Simulation summary

| compound | symmetry | method | cell volume per atom [Å3/atom] |
|---|---|---|---|
| Al1 Au2 | Pnma | GGA-PBEsol | 16.2 |